thermally driven atomic layer deposition of RhSi on RhSi(011) (MnP prototype, b < a < c, Si termination) with the Rh(CH2CHCH2)3 half-cycle followed by the SiH2I2 half-cycle, doses: 10 Pa for 2 s then 100 Pa for 10 s, with 5 s purges
functional: a mean-field microkinetic model on rev-vdW-DF2 (worse than guessing on published processes)
remark: this model missed its lab check; growth from the precursor alone may be false; the precursor already loosens a ligand as it lands; the model has no sink for the precursor's carbon, so any that stays limits growth; no sign that the precursor is stable; the precursor may go on decomposing, so the real window may end far lower; the film may be impure; by-products leave only because the model's crowding weakens their binding; a dose's limit may be the assumed depth at some temperatures
T_max of the ALD window (temperature scan from 50 to 400 °C): 300 °C

Rh deposition on a Rh(111) substrate by thermal ALD with sequential CpRh(η2-C2H4)2 and H2O2 exposures, doses: 10 Pa for 2 s then 100 Pa for 10 s, with 5 s purges
functional: a mean-field microkinetic model on rev-vdW-DF2 (worse than guessing on published processes)
remark: this model missed its lab check; depends on steps whose barriers are unknown; the model has no sink for the precursor's carbon, so any that stays limits growth; no sign that the precursor is stable; rests on which adsorbates are assumed to crowd each other; the precursor may go on decomposing, so the real window may end far lower; the film may be impure
T_max of the ALD window (temperature scan from 50 to 400 °C): 400 °C

thermal atomic layer deposition of Ir by sequential exposure of Ir(211) to (η⁵-C₅H₅)Ir(η⁴-C₄H₆) and NH3, doses: 10 Pa for 2 s then 100 Pa for 10 s, with 5 s purges
functional: a mean-field microkinetic model on r²SCAN+rVV10//rev-vdW-DF2 (worse than guessing on published processes)
remark: this model missed its lab check; every site acts as a step edge in the model; the precursor already loosens a ligand as it lands; the model has no sink for the precursor's carbon, so any that stays limits growth; no sign that the precursor is stable
T_max of the ALD window (temperature scan from 50 to 400 °C): 400 °C

thermal atomic layer deposition of ruthenium on the Ru(10-15) surface with Ru(tmm)(CO)3 followed by O3 and then H2, doses: 10 Pa for 2 s then 100 Pa for 10 s then 100 Pa for 10 s, with 5 s purges, tmm: trimethylenemethane
functional: a mean-field microkinetic model on RPBE//rev-vdW-DF2 (worse than guessing on published processes)
remark: this model missed its lab check; every site acts as a step edge in the model; the precursor already loosens a ligand as it lands; the model has no sink for the precursor's carbon, so any that stays limits growth; no sign that the precursor is stable; near this end, etching may be this functional's error
T_max of the ALD window (temperature scan from 50 to 400 °C): 250 °C

thermal atomic layer deposition of RhAl on the Al/Rh-terminated RhAl(110) surface with Rh(CH2CHCH2)(CO)2 followed by Al(N(CH3)2)3 and finally H2, doses: 10 Pa for 2 s then 100 Pa for 10 s then 100 Pa for 10 s, with 5 s purges
functional: a mean-field microkinetic model on rev-vdW-DF2 (worse than guessing on published processes)
remark: this model missed its lab check; the model has no sink for the precursor's carbon, so any that stays limits growth; no sign that the precursor is stable; the precursor may go on decomposing, so the real window may end far lower; the film may be impure; the window has gaps; near this end, the cycles swing, perhaps falsely, and their mean is taken
T_max of the ALD window (temperature scan from 50 to 400 °C): 350 °C

Mo-on-Mo(321) thermal ALD with bis(η5-cyclopentadienyl)dihydridomolybdenum dosed before H2O in each cycle, doses: 10 Pa for 2 s then 100 Pa for 10 s, with 5 s purges
functional: a mean-field microkinetic model on r²SCAN+rVV10//rev-vdW-DF2 (worse than guessing on published processes)
remark: this model missed its lab check; every site acts as a step edge in the model; the precursor already loosens a ligand as it lands; the model has no sink for the precursor's carbon, so any that stays limits growth; no sign that the precursor is stable; saturation is unsure, as dense layers rebuild the surface
T_max of the ALD window (temperature scan from 50 to 400 °C): 400 °C

thermal ALD recipe for NiSi with NiCl2(TMEDA) first, SiH4 second and H2 third on (111)-oriented, Ni/Si-terminated NiSi, doses: 10 Pa for 2 s then 100 Pa for 10 s then 100 Pa for 10 s, with 5 s purges, tmeda: tetramethylethylenediamine
functional: a mean-field microkinetic model on optB88-vdW//rev-vdW-DF2 (worse than guessing on published processes)
remark: this model missed its lab check; growth from the precursor alone may be false; the model has no sink for the precursor's carbon, so any that stays limits growth; no sign that the precursor is stable; some by-products' volatility is assumed; a dose's limit may be the assumed depth at some temperatures
T_max of the ALD window (temperature scan from 50 to 400 °C): 250 °C

thermal ALD of Ni2Si on Ni-terminated δ-Ni2Si(100) (axes b < a < c) from NiCp(NO), then Si2Cl6, then H2, doses: 10 Pa for 2 s then 100 Pa for 10 s then 100 Pa for 10 s, with 5 s purges
functional: a mean-field microkinetic model on optB88-vdW//rev-vdW-DF2 (worse than guessing on published processes)
remark: this model missed its lab check; the precursor already loosens a ligand as it lands; the model has no sink for the precursor's carbon, so any that stays limits growth; no sign that the precursor is stable; a dose's limit may be the assumed depth at some temperatures
T_max of the ALD window (temperature scan from 50 to 400 °C): 400 °C

thermal ALD of IrSi on Si-terminated IrSi(011) (axes b < a < c) from IrCl(CO)3, then SiH2Cl2, doses: 10 Pa for 2 s then 100 Pa for 10 s, with 5 s purges
functional: a mean-field microkinetic model on rev-vdW-DF2 (worse than guessing on published processes)
remark: this model missed its lab check; growth from the precursor alone may be false; the model has no sink for the precursor's carbon, so any that stays limits growth; no sign that the precursor is stable; some by-products' volatility is assumed; saturation is unsure, as dense layers rebuild the surface; rests on which adsorbates are assumed to crowd each other; a dose's limit may be the assumed depth at some temperatures
T_max of the ALD window (temperature scan from 50 to 400 °C): 325 °C

PtCl2(CO)2–purge–SiH3N(CH3)2–purge sequence for thermal ALD of PtSi on the Si-terminated PtSi(011) substrate (lattice constants b < a < c), doses: 10 Pa for 2 s then 100 Pa for 10 s, with 5 s purges
functional: a mean-field microkinetic model on r²SCAN+rVV10//rev-vdW-DF2 (worse than guessing on published processes)
remark: this model missed its lab check; growth from the precursor alone may be false; the model has no sink for the precursor's carbon, so any that stays limits growth; no sign that the precursor is stable; some by-products' volatility is assumed; saturation is unsure, as dense layers rebuild the surface; a dose's limit may be the assumed depth at some temperatures
T_max of the ALD window (temperature scan from 50 to 400 °C): 400 °C

thermal ALD of NiSi2 on Si-terminated NiSi2(111) from NiCp2, then SiH4, then H2, doses: 10 Pa for 2 s then 100 Pa for 10 s then 100 Pa for 10 s, with 5 s purges
functional: a mean-field microkinetic model on r²SCAN+rVV10//rev-vdW-DF2 (worse than guessing on published processes)
remark: this model missed its lab check; growth from the precursor alone may be false; the model has no sink for the precursor's carbon, so any that stays limits growth; no sign that the precursor is stable
T_max of the ALD window (temperature scan from 50 to 400 °C): 400 °C